Computed values

an O vacancy with added H near the interface of orthorhombic Hf0.5Zr0.5O2(100) on amorphous SiO2, 1.8 Å into the orthorhombic Hf0.5Zr0.5O2 from interface 2 by TASK (remark: one site in one model; a metastable level in HSE06; the same calculation in HSE06 missed its lab check) → position of the +1/0 level above the valence-band top of orthorhombic Hf0.5Zr0.5O2 4.45 eV, position of the 0/-1 level above the valence-band top of orthorhombic Hf0.5Zr0.5O2 4.46 eV
an O vacancy with added NH near the interface of orthorhombic Hf0.5Zr0.5O2(100) on amorphous Al2O3, 0.0 Å into the amorphous Al2O3 from interface 1 by DFT-HSE06 (remark: one site in one model; the passivant doesn't stay bonded at the defect; this method missed its lab check) → position of the +4/+3 level above the valence-band top of orthorhombic Hf0.5Zr0.5O2 1.53 eV, position of the +3/+2 level above the valence-band top of orthorhombic Hf0.5Zr0.5O2 1.75 eV, position of the +2/0 level above the valence-band top of orthorhombic Hf0.5Zr0.5O2 1.97 eV